Computed values

* amorphous Ga-Zn oxide (Ga:Zn = 1:2), O atom (bonded to 4 Zn; 3.64 Å from the defect) at interstitial H (charge -1; as a hydroxyl; nearest metals Zn at 2.4 Å, Zn at 2.6 Å, Zn at 2.6 Å, Zn at 2.6 Å and Zn at 2.7 Å): LAK on r2SCAN geometries (remark: such values missed their lab check; a learned potential made the glass; metals trap two of the electrons, and in HSE06 such forms are almost never as stable as charge +1; includes a lasting rearrangement of the glass) quadrupole coupling C_Q of ¹⁷O 1.73 MHz
* clean (110) surface of tungsten, C atom (bonded to H and 2 C, and to W of the surface; C-C 1.44 to 1.45 Å, C-surface W 2.52 Å; one of 2 alike) of intact adsorbed benzaldehyde, surface coverage 0.88 nm⁻²: r2SCAN ΔSCF on r2SCAN+rVV10 geometries (remark: not checked against measurements) core-level C 1s binding-energy shift (relative to C bonded to H and 2 C in gaseous benzaldehyde, a mean over 2 such atoms, after adding the adsorbate-free surface's work function) -1.08 eV, initial-state part of the C 1s shift (relative to C bonded to H and 2 C in gaseous benzaldehyde, a mean over 2 such atoms, after adding the adsorbate-free surface's work function) 1.75 eV, final-state (screening) part of the C 1s shift (relative to C bonded to H and 2 C in gaseous benzaldehyde, a mean over 2 such atoms, after adding the adsorbate-free surface's work function) -2.83 eV
* C in Fd-3m, no. 227, interstitial Mg (Mg_i), q = -2, defect density 1×10²⁰ cm⁻³, without phonon-carrier scattering: r2SCAN + T-matrix and Boltzmann transport (remark: this method missed its lab check on dopants that give free carriers) lattice thermal conductivity at 200 K 901 W/(m K), lattice thermal conductivity at 400 K 353 W/(m K), lattice thermal conductivity at 600 K 296 W/(m K)
* the reaction CH3CH2I* → CH2CH2I* + H* on Ru(0001) precovered with 1.3 hfac per nm², 1.59 nm² cell, hfac: hexafluoroacetylacetonate: harmonic transition-state theory on rev-vdW-DF2 (remark: this method missed its lab check on clean surfaces' barriers; any barrier to entering the layer is left out; may be too fast, as any rise to the separated fragments isn't counted; a reactant or product has no intact minimum; further bonds break past the saddle) log10 of the reaction probability per collision from the gas (300 °C, if the layer doesn't block it) 0.0
* O_i in the interfacial region of SiO2 on Si(001), 2.8 Å into the Si from interface 1, bonded to 2 Si at charge 0, Fermi level at the VBM of Si, against O2 molecules: HSE06 (remark: one site in one model; not checked against measurements) formation energy (charge 0) -2.96 eV
* Al3Ni2 in P-3m1, no. 164, cleavage on the (01-12) plane, D5_13-type, Ni/Al termination on both fracture surfaces, cut across a 1.83 Å interplanar gap: r²SCAN (remark: the indices depend on the axes' setting, which may be turned 180° about c from the usual one) rigid separation energy (at a rigid opening of 0.15 Å) 0.117 J/m², rigid separation energy (at a rigid opening of 0.3 Å) 0.404 J/m², rigid separation energy (at a rigid opening of 0.45 Å) 0.786 J/m², rigid separation energy (at a rigid opening of 0.6 Å) 1.205 J/m², rigid separation energy (at a rigid opening of 0.8 Å) 1.758 J/m², rigid separation energy (at a rigid opening of 1.05 Å) 2.377 J/m²
* hydroxylated m-HfO2(-111) with 2.3 terminal and 2.3 bridging OH groups per nm², band of the bend of CH bonded to two C and Ru (mixed with the C-C stretch of CH bonded to two C and Ru; the highest in wavenumber of 6 such; 2 modes per cell) at the reacting site after the step O-H* + RuCp2 → O-Ru(C5H5)* + CpH, cell area 1.3 nm²: r2SCAN+rVV10 (remark: the product may have lower forms) share of the named motion in the band 52 %
* beta-Ga2O3 in C2/m, Ca on Ga's site next to interstitial Li, charge +1, spin 1/2, on the Ga site with 6 O at a mean 2.00 Å, about C1 symmetry, nucleus: O with 2 Ga at 1.91 to 2.07 Å and 1 Ca at 2.31 Å, with the most spin: HSE06 principal ¹⁷O hyperfine value (smallest in size) 69.1 MHz, principal ¹⁷O hyperfine value (middle in size) 72.1 MHz, principal ¹⁷O hyperfine value (largest in size) -309 MHz, core-polarization part of the isotropic ¹⁷O hyperfine coupling 107 MHz
* reaction SiHCl3* → SiHCl2* + Cl* on Si-terminated MnP-type RhSi(011) (axes b < a < c) precovered with 3.8 CH2CHCH2 per nm², surface cell area 1.58 nm²: RPBE//rev-vdW-DF2 (remark: the layer has a lower arrangement that the search missed; the layer rearranges into a higher form than its reference, and a lower one may exist; any barrier to entering the layer is left out; the saddle is mainly another motion than the bond's breaking; further bonds break past the saddle) energy of the transition state relative to the gas-phase reactant 0.91 eV
* reaction Al(CH3CH(CH2)CH3)2(hfac)* → Al(CH3CH(CH2)CH3)(hfac)* + CH3CH(CH2)CH3* on Al/Cu-terminated η2-CuAl(001) (axes b < c < a), hfac: hexafluoroacetylacetonate: RPBE//rev-vdW-DF2 (remark: an earlier saddle may be higher) activation barrier from the adsorbed reactant 0.22 eV, energy of the transition state relative to the gas-phase reactant -0.34 eV
* planar-constrained hexagonal h-ZnO with 25% of the cations replaced by Cd, epitaxially strained to the (0001) plane of the wurtzite phase at +2% biaxial strain, single Zn36Cd12O48 SQS: PBEsol (remark: not checked against measurements) lattice constant a 3.387 Å, lattice constant c 4.834 Å
* Sn-substituted GaAs (F-43m, As-site dopant fraction 6.25%, dopant concentration 1.4×10²¹ cm⁻³), periodic dopants in charge state q = 0, undoped lattice parameters from r2SCAN, w/o SOC: TASK on r2SCAN geometries (remark: not checked against measurements) Fermi level below the valence band edge 0.291 eV, Fermi level below the conduction band edge 1.610 eV